lone Ag adatom on stepped Os(0001) at the B step (triangular microfacet) by transition-state theory on RPBE with r2SCAN+rVV10's prefactor (remark: the same calculation in r2SCAN+rVV10 missed its lab check on barriers; only a scale, as the barrier is under 3 kT) → terrace hopping rate per path at 25 °C 7.7e+10 s⁻¹, terrace hopping rate per path at 100 °C 1.3e+11 s⁻¹, terrace hopping rate per path at 250 °C 2.5e+11 s⁻¹, terrace hopping rate per path at 400 °C 3.6e+11 s⁻¹
chlorinated (-111) facet of m-HfO₂ carrying 9.2 Cl per square nanometre, reaction Hf(NH2)* + 3 Cl* → Hf vacancy + HfCl3(NH2)(g) at a top Hf atom (originally bonded to 4 O and 3 Cl), periodic surface cell, 1.31 nm² in area by rev-vdW-DF2//r2SCAN+rVV10 (remark: not checked against measurements; a state may be metastable; includes the strain of a crowded layer; may include a rearrangement of the surface) → energy required for desorption of the etch product 1.90 eV
aqueous [Ru(C3H2O4)(OH)(H2O)4]⁻, octahedral, singlet, ligand bound by 1 carboxyl O; ligand, in any protonation state: malonate by ωB97M-V/SMD//B3LYP-D4 with no outer waters → HOMO level -7.250 eV, lowest virtual orbital energy ε_L (possibly a diffuse state) 0.673 eV, implicit solvation energy -380.5 kJ mol⁻¹, dipole moment relative to the centre of mass 19.18 D
HfZrO₄ (#7), Y at the Hf position next to a H interstitial defect (Y_Hf–Hᵢ), polar orthorhombic phase, Hf and Zr in alternate (001) planes, charge -1, spin 1/2, about C1 symmetry, nucleus: O with 1 H at 1.02 Å, 1 Hf at 2.11 Å, 1 Zr at 2.24 Å and 1 Y at 2.38 Å, 3.44 Å from the atom with the most spin by r2SCAN on HSE06 geometries (remark: this charge is never the stable one) → nuclear quadrupole coupling constant of ¹⁷O -6.34 MHz, net spin within the atom's Voronoi cell 0.073 electrons
baddeleyite (ZrO₂), Si at the Zr position next to Si at the Zr position (Si_Zr–Si_Zr), charge +1, spin 1/2, about C1 symmetry, nucleus: O with 1 Si at 1.65 Å and 2 Zr at 2.18 to 2.72 Å, 2.13 Å from the atom with the most spin by HSE06 → a_iso(¹⁷O) -72.4 MHz, anisotropic part b of the ¹⁷O hyperfine interaction (A∥ = a_iso + 2b) -57.7 MHz, nuclear quadrupole coupling constant of ¹⁷O 5.21 MHz, η_Q 0.38, net spin within the atom's Voronoi cell 0.344 electrons, integrated s spin density inside the atomic PAW sphere 0.011 electrons
amorphous InGaZnO₄ quenched at 270 K/ps, In atom (with a share of the trapped electrons; neighbours O at 2.10, 2.13, 2.26 and 2.47 Å; nearest metal In at 2.75 Å; 2.95 Å from the defect) at interstitial H (charge -1; as a hydroxyl; nearest metals Zn at 2.3 Å, Zn at 2.4 Å, In at 3.0 Å, Ga at 3.0 Å and In at 3.0 Å) by HSE06 ΔSCF on r2SCAN geometries (remark: not checked against measurements; a learned potential made the glass; metals trap two of the electrons, and in HSE06 such forms are almost never as stable as charge +1; without the cell's charged background, about 0.2 eV higher per unit of positive charge) → ΔE_B(In 3d) with respect to the pristine-film In average -0.41 eV
clean GaP(001)-2×4 with mixed dimers, reaction Si2H6(g) → SiH3* + SiH3* (dissociative adsorption; SiH3 goes to the Ga atom and SiH3 to the P atom) at the two atoms of one dimer (bare Ga and bare P), simulation box cross-sectional area: 2.36 nm2 by RPBE//r2SCAN+rVV10 (remark: not checked against measurements; the path's product lies well above the lowest) → reaction energy ΔE (separated reactants → product) 0.61 eV
diamond-cubic Ge (#227), substitutional S dopant next to an O interstitial defect (S_Ge–Oᵢ), at the measured lattice, charge +1, Cs symmetry, local vibrational mode: the highest of 3, an asymmetric Ge-O-Ge stretch by HSE06 (remark: the cell may be too small) → harmonic frequency calculated in the 64-atom host supercell with one k-point 878 cm^-1
bare Rh(111), band of the antisymmetric C-H stretch of CH2 bonded to C and Zn (mixed with the antisymmetric C-H stretch of CH3 bonded to C; one mode per cell) at the reacting site after the step ZnEt2 → ZnEt* + Et*, 1.0 nm² cell by PBEsol (remark: the product may have lower forms) → mean bond length ⟨r⟩ of the stretching bonds 1.105 Å
CH₃CH(CH₂)CH₃ transfer from adsorbed CpAl(CH₃CH(CH₂)CH₃)2 to the Al/Ir-terminated IrAl(110) surface to leave adsorbed CpAl(CH₃CH(CH₂)CH₃) by harmonic transition-state theory on RPBE//rev-vdW-DF2 (remark: an adsorbate's ring lies on the surface, and has nearly left its metal) → base-10 logarithm of the forward reaction rate constant in s⁻¹ at 200 °C 9.9, base-10 logarithm of the forward reaction rate constant in s⁻¹ at 300 °C 10.4, base-10 logarithm of the forward reaction rate constant in s⁻¹ at 400 °C 10.8, log10 k_b (s⁻¹ per site, unit coverages) at 300 °C 3.7
β-Si₃N₄(0001) with 6.0 NH₂/nm² and 6.0 NH/nm², band of the rock of NH2 bonded to Si (one mode per cell) at the reacting site after the step N-HfCl2(NH2)* + NH3 → N-HfCl(NH2)2* + HCl (earlier: HfCl4 binds at N-H and loses Cl as HCl, then NH3 replaces the grafted group's Cl with NH2, releasing HCl), computational cell 1.5 nm² in area by r2SCAN+rVV10 (remark: the product may have lower forms; less sure, as it couples to atoms that were held) → relative weight of the specified vibration in the band 79 %
thermal ALD of NiSi with a NiCl₂ half-cycle followed by a SiH₂I₂ half-cycle on Ni/Si-terminated NiSi(010), axis setting b < a < c, doses: 10 Pa for 2 s then 100 Pa for 10 s, with 5 s purges by a mean-field microkinetic model on rev-vdW-DF2 (worse than guessing on published processes) (remark: this model missed its lab check; growth may be false or begin too cold, as the functionals may put it too far downhill; growth from the precursor alone may be false; some by-products' volatility is assumed; saturation is unsure, as dense layers rebuild the surface; no growth of NiSi, with solid NiCl2 favoured; growth may be false, as a reactant would probably just condense) → net Ni growth per cycle at 100 °C 0.00 atoms/nm², net Si growth per cycle at 100 °C 0.00 atoms/nm²
alpha-quartz SiO₂ (#154), Mg at the Si position next to S at the O position (Mg_Si–S_O), charge -1, spin 1/2, about C1 symmetry, nucleus: Si with 3 O at 1.61 Å and 1 S at 2.08 Å, 2.08 Å from the atom with the most spin by PBEsol on HSE06 geometries → net spin within the atom's Voronoi cell 0.021 electrons
Al3Sc (Pm-3m), randomly placed Cl atoms on Al sites, 12.0 per 100 lattice sites, or 16% of the Al sites by r2SCAN on PBEsol geometries (remark: many defects may have changed form on relaxing) → density of states at the Fermi level 0.39 states/(eV atom)
In-Ga-O in the amorphous phase (In:Ga at. ratio 1:5), O atom (bonded to 1 In and 2 Ga; 2.86 Å from the defect) at an O vacancy (charge +2; the missing O was bonded to 1 In and 2 Ga; nearest metals Ga at 2.2 Å, Ga at 2.4 Å, Ga at 2.8 Å, Ga at 2.8 Å and In at 2.9 Å) by r2SCAN (remark: such values missed their lab check; a learned potential made the glass; the sign means little, as η is near 1) → ¹⁷O quadrupolar coupling constant C_Q 4.73 MHz, asymmetry parameter η of the electric field gradient tensor 0.90
AlN with dual cation substitution by Ca (4.17%) and Ge (4.17%) in the layered-hexagonal (h-BN-type) phase, layers held planar, stress-free, Al₄₄Ca₂Ge₂N₄₈ SQS supercell, one configuration by LDA (remark: not checked against measurements) → energy relative to the wurtzite phase 201.2 meV per formula unit
gaseous Fe(acac)2, name: bis(acetylacetonato)iron by binary-encounter-Bethe (BEB) theory on G0W0 levels//ωB97X-D3(BJ) (remark: not checked against measurements) → total electron-impact ionization cross section at 50 eV 32.4 Å², total electron-impact ionization cross section at 70 eV 35.1 Å², total electron-impact ionization cross section at 100 eV 35.1 Å², total electron-impact ionization cross section at 200 eV 29.1 Å², total electron-impact ionization cross section at 500 eV 17.8 Å², total electron-impact ionization cross section at 1000 eV 11.0 Å²
alpha-Al₂O₃, Y at the Al position next to Y at the Al position (Y_Al–Y_Al), most stable geometry for each charge state by HSE06 (remark: not checked against measurements) → V_rel (q = 0) 25.5 Å3, formation energy sensitivity to equibiaxial tensile strain in the (001) plane for the defect with charge 0, ∂E_form/∂ε -855 meV/%, lowest slope of formation energy vs. tensile strain among defect orientations, uniaxial stress along [100], charge 0 -314 meV/%, strain derivative of the defect formation energy for uniaxial stress along [100] (tensile strain positive), charge state 0, maximum over defect orientations -293 meV/%
Ga-Zn-O in the amorphous phase (Ga:Zn at. ratio 5:1), Ga atom (bonded to 4 O; 3.76 Å from the defect) at interstitial H (charge -1; as a hydroxyl; nearest metals Ga at 2.4 Å, Ga at 2.5 Å, Ga at 2.6 Å, Ga at 3.1 Å and Ga at 3.2 Å) by LAK on r2SCAN geometries (remark: such values missed their lab check; a learned potential made the glass; metals trap two of the electrons; includes a lasting rearrangement of the glass) → ⁷¹Ga quadrupole coupling constant (C_Q) -17.4 MHz
regular Al-O bond near the o-HfO₂(100)/a-Al₂O₃ interface, 1.1 Å into the amorphous Al2O3 from interface 1, total charge 0, reaction: Al-O + H2 → Al-H + H-O by RPBE (remark: one path at one site in one model; may include a change elsewhere in the stack; not checked against measurements) → initial-state energy relative to the isolated neutral site and gas-phase H₂ 2.36 eV, final-state energy relative to the isolated neutral site and gas-phase H₂ 2.48 eV
MgZn₇Se₈ (#216), Ir at the Zn position (Ir_Zn), chemically ordered alloy, 4b site, 4 Se neighbors, mean bond length 2.47 Å by DD-RSH-CAM → emission FWHM at room temperature for electron capture in charge state +1 0.33 eV
diamond cubic Si (#227), substitutional Pt dopant next to a substitutional S dopant (Pt_Si–S_Si), charge 0, spin 1, about C3v symmetry, nucleus: Si with 4 Si at 2.36 Å, 3.8 Å from the atom with the most spin, mean of 6 alike by HSE06 (remark: the ground state is unsure; sensitive to the k-mesh) → net spin within the atom's Voronoi cell 0.048 electrons, integrated s spin density inside the atomic PAW sphere 0.005 electrons, site-projected net spin of p character (PAW sphere) 0.009 electrons, integrated d spin density inside the atomic PAW sphere 0.004 electrons
α-quartz GeO₂ (#152), Hf at the Ge position next to N at the O position (Hf_Ge–N_O), charge +1, spin 1, about C1 symmetry, nucleus: O with 1 Ge at 1.73 Å and 1 Hf at 1.92 Å, 2.82 Å from the atom with the most spin by HSE06 → site-projected net spin of p character (PAW sphere) 0.020 electrons
O-vacancy defect close to the HfO₂-on-GaAs(001) interface (GaAs termination: Ga), 1.1 Å into the amorphous HfO2 from interface 2, the lower cation-terminated (001) face of GaAs against HfO2, at a site bonded to 1 Ga + 2 Hf by HISS (remark: one site in one model; one charge is only metastable; includes a wider rearrangement of the stack; the defect moves or rebonds away from this site; not converged with the cell's size; a lower structure may be missing; the same calculation in HSE06 missed its lab check) → thermodynamic charge-state transition energy (+2/+1) from the valence band top of GaAs 3.96 eV, thermodynamic charge-state transition energy (+2/0) from the valence band top of GaAs 2.21 eV
VSi₂ (#180), freestanding 0.74-nm-thick (10-11)-oriented thin film, atomic layers: 16, termination: Si on both faces, as-cut spacing to next Si layer: 0.60 Å, temperature: 300 K, transport direction: [1-210] by RPBE on rescaled r2SCAN geometries (remark: not checked against measurements; functionals differ widely on its moments) → ballistic conductance per unit width 2.71 G₀/nm, ballistic conductance per unit cross-sectional area 0.280 ×10¹⁵ S/m², ballistic conductance per area normalized to the bulk value 0.672, bulk-normalized conductivity (CRTA, same τ as bulk) 0.379, majority-spin fraction of the ballistic conductance 44 %
bare (111) face of Cu₂O, C atom (bonded to H and 2 C; one of 5 alike) of intact adsorbed aniline, coverage = 0.81/nm2 by r2SCAN on r2SCAN+rVV10 geometries (remark: another termination may be more stable; the surface is metastable, as it has a lower form; includes a rearrangement of the slab) → Bader charge on C in the ground state -0.01 e, range of initial-state C 1s core-level shifts among like atoms (max − min) 0.18 eV
W on Ga's site with added H near the interface of amorphous SiO2 on β-Ga2O3(-201), 2.6 Å into the β-Ga2O3 from interface 1 by HSE06 (remark: one site in one model; not checked against measurements) → binding energy (positive if bound) relative to interstitial H 5.2 Å into the β-Ga2O3 (Fermi level at the VBM of β-Ga2O3) -1.00 eV, binding energy (positive if bound) relative to interstitial H 5.2 Å into the β-Ga2O3 (Fermi level at mid-gap of β-Ga2O3) -0.71 eV
bare AlN(10-10), ordered monolayer of the thiol C6H5F9S (R-SH → RS* + H*, R = 1H,1H,2H,2H-perfluorohexyl, H* on a surface anion), 3.24 molecules per nm², 1 per cell by r2SCAN+rVV10 on rev-vdW-DF2 geometries (remark: not checked against measurements) → reaction energy per molecule relative to the uncoated surface and gas-phase molecules (negative = favorable) -3.74 eV
HfO₂/Si(001), Hf atom (bonded to 5 O at 1.99 to 2.29 Å and 1 Si at 3.15 Å; 3.2 Å from the defect's centre; 2.3 Å into the amorphous HfO2 from the interface) at a Si dangling bond (backed by three Si) (charge -1; 0.3 Å into the Si from the interface) in a stack by PBEsol ΔSCF on HSE06 geometries (remark: atoms' shifts narrowly missed their lab check; one small model of the interface; without the defect, a final state kept from drawing electrons into an empty level; the frozen core made Hf's shifts 21% too large in test molecules) → defect-induced shift in the Hf 4f binding energy of the same atom -0.20 eV, initial-state component of the Hf 4f CLS vs. the same atom in the defect-free cell -0.03 eV, contribution of final-state screening to the hafnium 4f XPS shift compared with the same atom without the defect -0.17 eV
non-crystalline In–Ga–Zn oxide with [In]:[Ga]:[Zn] = 2:1:3, O atom (neighbours Zn at 2.03 Å (which has 4 O), In at 2.10 Å (5 O), Zn at 2.17 Å (5 O), In at 2.17 Å (6 O); 3.36 Å from the defect) at an O vacancy (charge 0; the missing O was bonded to 2 In and 2 Zn; nearest metals Zn at 1.4 Å, In at 1.8 Å, Zn at 1.9 Å, In at 2.5 Å and In at 3.5 Å) by r2SCAN (remark: not checked against measurements; a learned potential made the glass; with the core hole its sign may differ) → O 1s BE shift (initial state only) vs. mean O BE of the defect-free film -0.24 eV, change in the atom's initial-state O 1s binding energy on introducing the defect -0.23 eV
F⁻ attack cleaving the Si-O bond of SiH(CH₃)₂-OSiH₃, a cluster model of a silylated oxide or low-k film, in water, plus 3 explicit H2O, etchant conc. 1 M, proceeding associatively by ωB97M-V/C-PCM//B3LYP-D4 (remark: this method missed its lab check) → complexation free energy at 25 °C (reactant complex minus separated reactants) 46.4 kJ mol⁻¹, ΔG‡(TS1) vs. separated reactants (Si–F formation, 25 °C) 60.5 kJ mol⁻¹, ΔG(separated reactants → intermediate adduct) at 25 °C 50.8 kJ mol⁻¹, ΔG of TS2 vs. separated reactants (Si–O cleavage, 25 °C) 68.9 kJ mol⁻¹, Gibbs energy ΔG of the post-reactive complex relative to the reactants at infinite separation (25 °C) 63.3 kJ mol⁻¹
first-order saddle point on the gas-phase protolysis pathway from Hf(CH₃O)₄ + HI to Hf(CH₃O)₃I + CH₃OH, along the singlet reaction coordinate by ωB97X-D3(BJ) → incipient H–O bond distance 1.66 Å, MBO(H···O) for the bond being formed 0.09